Simulation summary

formula; case; functional; remark; one-third of the trace of the ¹H hyperfine tensor [MHz]; ¹H A-tensor principal value (smallest by absolute value) [MHz]; second-strongest principal hyperfine coupling to the hydrogen-1 nucleus [MHz]; largest-magnitude principal value of the ¹H hyperfine tensor [MHz]
amorphous InGaZnO4 of low density (5.53 g/cm³); "H atom (neighbours Zn at 1.61 Å (which has 3 O), In at 2.13 Å (4 O); nearest O at 2.50 and 2.81 Å) at an O vacancy with one H 2.6 Å away (charge 0; as H on metal; the missing O was bonded to 1 Ga and 3 Zn; the metals nearest to the vacant site are Ga at 2.0 Å, Zn at 2.3 Å, Zn at 2.6 Å, Zn at 2.8 Å and Zn at 3.3 Å)"; LAK on r2SCAN geometries; "not checked against measurements; a learned potential made the glass; the structure isn't a minimum in HSE06; it may ionize in a larger cell; this form is never the stable one in HSE06"; 24.2; 22.8; 23.0; 26.9